Ba2TaO4 (I4/mmm, No. 139) was studied in r2SCAN, where its superconducting gap equals 0.030 meV, its London penetration depth equals 68 nm, its coherence length equals 2600 nm, its Sommerfeld coefficient with phonon enhancement equals 6.3 mJ/(K² mol of formula units), its states of both spins at Fermi level equals 0.28 per eV per atom and its plasma energy equals 3.4 eV.
Within r2SCAN + spin-orbit coupling, mobile holes (h⁺) in Y3CuO6 (P-1, No. 2) (remark: The undoped crystal's own electrons and holes change the coefficient by 10 μV/K or more up to 10¹⁸ per cm³ at 900 K, and the second set's often at heavier doping and lower temperature too. Those values hang on the gap, and on giving electrons and holes the same relaxation time. r2SCAN usually makes a gap too narrow. HSE06 gives these bands a gap of 2.26 eV) is found to have a Seebeck coefficient at 300 K (doping 1e+18 per cm³) of 698 μV/K, a Seebeck coefficient at 300 K (doping 1e+19 per cm³) of 500 μV/K, a Seebeck coefficient at 300 K (doping 1e+20 per cm³) of 301 μV/K and a Seebeck coefficient at 300 K (doping 1e+21 per cm³) of 100 μV/K.
Within HSE06 + spin-orbit coupling, lanthanum tungsten nitride (R3c, No. 161) is found to have a undoped Seebeck coefficient (900 K) of -203 μV/K.
AgTa(PO4)2 (C2/m, No. 12) was studied in HSE06, where its electronic permittivity equals 2.86, its refractive index equals 1.69, its birefringence equals 0.083, its reflectance below the gap equals 0.066 and its electronic polarisability equals 16.7 Å³ per formula unit.
AgSc5S8 (F-43m, No. 216) (at a temperature of 600 K) was studied in r2SCAN, where its lattice thermal conductivity equals 1.6 W/(m K), its isotopically pure lattice thermal conductivity equals 1.6 W/(m K), its lattice thermal conductivity in 100 nm grains equals 1.2 W/(m K), its lattice thermal diffusivity equals 0.87 mm²/s, its isochoric heat capacity equals 1.83 MJ/(m³ K) and its heat capacity weighted anharmonic linewidth percent of frequency equals 3.8.
Na2ZnPt2O6 (C2/m, No. 12) (at a temperature of 600 K) was studied in r2SCAN, where its median free path (heat carriers) equals 12 nm, its median speed (heat carriers) equals 3.0 km/s and its median lifetime (heat carriers) equals 4.0 ps.
Within r2SCAN+rVV10 and r2SCAN, Cu6TaVTe8 (P-4m2) (remark: signs depend on the cell's orientation) is found to have a piezoelectric stress coefficient (e15) of -0.11 C/m² and a piezoelectric stress coefficient (e31) of -0.11 C/m².
Within HSE06 + spin-orbit coupling, ordered CuGaTe0.5Se1.5 (C2, No. 5) is found to have a undoped Seebeck coefficient (best conducting, 900 K) of -456 μV/K, a undoped Seebeck coefficient (second, 900 K) of -465 μV/K and a undoped Seebeck coefficient (third, 900 K) of -466 μV/K.
Within r2SCAN+U, Ca2BiMnO6 (Cmc21, No. 36) (at a temperature of 600 K) is found to have a frequency below which heat is carried in 100 nm grains (50%) of 49 cm-1 and a frequency below which heat is carried in 100 nm grains (90%) of 447 cm-1.
Within r2SCAN, langasite-type Sr3Al3NbSi2O14 is found to have a largest longitudinal e of 0.44 C/m², a largest longitudinal d of 4.4 pC/N, a largest shear d of 8.8 pC/N, a size of hydrostatic d of 0.0 pC/N, a largest longitudinal g of 45.6 mV m/N and a largest thickness coupling k2 of 1.2 %.
Within r2SCAN, MgZn2BeO4 (I-42m, No. 121) (at a temperature of 300 K) is found to have a cubic forces at classical thermal displacements percent of harmonic of 19, a four phonon percent of heat carrying phonons scattering of 5 and a tunnelling percent of conductivity of 1.
Within r2SCAN+rVV10, K2PrCl5 (Pnma, No. 62) (at a temperature of 300 K) is found to have a median free path (heat carriers) of 11 nm, a median speed (heat carriers) of 1.8 km/s and a median lifetime (heat carriers) of 5.6 ps.
Cd7ZnTe8 (F-43m) was studied in r2SCAN+rVV10 and r2SCAN, where its largest longitudinal e equals 0.09 C/m², its largest longitudinal d equals 2.1 pC/N, its largest shear d equals 3.6 pC/N, its size of hydrostatic d equals 0.0 pC/N, its largest longitudinal g equals 22.6 mV m/N and its largest thickness coupling k2 equals 0.1 %.
Within r2SCAN+U, LaMnO4 (I41/amd, No. 141) (at a temperature of 600 K) is found to have a median free path (heat carriers) of 17 nm, a median speed (heat carriers) of 3.3 km/s and a median lifetime (heat carriers) of 4.9 ps.
Within HSE06, lithium metatantalate (Pnma, No. 62) is found to have an electronic permittivity of 4.28, a refractive index of 2.07, a birefringence of 0.404, a reflectance below the gap of 0.121 and an electronic polarisability of 6.32 Å³ per formula unit. Experimentally, LiTaO3 (R3c) has an electronic permittivity of 4.5 (single crystal, in the basal plane, 300 K, infrared reflectivity fit) and a size of the birefringence of 0.002 (at 632.8 nm). Experimentally, LiTaO3 (trigonal, R3c) has a refractive index of 2.176 (at 633 nm).
Within r2SCAN, In2GeS4 (Pnma, No. 62) (at a temperature of 300 K) is found to have a median speed (heat carriers along the worst direction) of 1.4 km/s and a median lifetime (heat carriers along the worst direction) of 31 ps.
Within r2SCAN and r2SCAN+rVV10, stannite Cu2ZnSiTe4 (I-42m, No. 121) is found to have a static dielectric constant of 12.7.
Within r2SCAN+U, SrMn(BO3)2 (R-3, No. 148) (at a temperature of 600 K) is found to have a cubic forces at classical thermal displacements percent of harmonic of 19, a four phonon percent of heat carrying phonons scattering of 12 and a tunnelling percent of conductivity of 10.
Within r2SCAN, ordered Zr0.5Ti0.5N (P4/mmm, No. 123) is found to have a mean linear thermal expansion (100 K) of 3.9 ppm/K, a mean linear thermal expansion (200 K) of 6.9 ppm/K, a mean linear thermal expansion (300 K) of 8.3 ppm/K, a mean linear thermal expansion (400 K) of 9.0 ppm/K, a mean linear thermal expansion (500 K) of 9.4 ppm/K and a mean linear thermal expansion (700 K) of 9.8 ppm/K.
Ba2NiUO6 (Fm-3m) was studied in r2SCAN+U, where its magnetic moment equals 0.20 μB/atom.
AgCuIn2S4 (I-42m) was studied in HSE06 + spin-orbit coupling, where its undoped Seebeck coefficient with scattering by density of states (600 K) equals -905 μV/K and its undoped Seebeck coefficient with scattering by density of states (900 K) equals -594 μV/K.
Within r2SCAN, Ti3B4 (Immm, No. 71) is found to have a mean phonon frequency (Ti) of 299 cm-1 and a mean phonon frequency (B) of 618 cm-1.
Within r2SCAN+U, Sr2Ni(SeO3)3 (P-1, No. 2) (at a temperature of 300 K) is found to have a frequency below which heat is carried (50%) of 39 cm-1 and a frequency below which heat is carried (90%) of 119 cm-1.
O 1s core-level photoemission in fluorite zirconium(IV) oxide (reference: IrO2, in space group 136) was studied in r2SCAN, where its binding energy from the valence band top equals 528.01 eV, its binding energy shift equals -1.99 eV, its initial state part of the shift equals -3.42 eV and its screening part of the shift equals 1.42 eV.